tetragonal ZrSr2O2Se2 (#139), using the Sr2ZrO2S2 cell parameters | HSE06 | photon energy at which the absorption coefficient reaches 10 μm⁻¹: 3.478 eV | reflectivity R(λ = 589 nm): 17.70 % | refractive index at 589 nm: 2.452 | extinction coefficient at 589 nm: 0.000 | refractive index at 193 nm: 2.870 | extinction coefficient at 193 nm: 0.986
WTiS2Se2 (P-6m2), +1.2% biaxial strain in the (0001) plane | optB88-vdW | calculated band gap: 0.00 eV
tetragonal CuGeOS (#129) | r2SCAN+rVV10 | mass per unit volume: 4.315 g/cm³ | average nearest-neighbour interatomic distance: 2.183 angstrom | cell parameter a: 3.416 angstrom | average first-shell bond length around the Cu site: 2.340 angstrom
orthorhombic Cu3Sr2O5 (#71), under biaxial strain of -2.25% in the (001) plane | r2SCAN | cell volume per atom: 12.1 Å3/atom